Formula; Symmetry; Functional; net magnetic moment μ [μB/atom]
Co2Ag2CuRu; C2/m; r2SCAN; 0.91
FeCo3Ni3; P6_3/m; r2SCAN; 1.45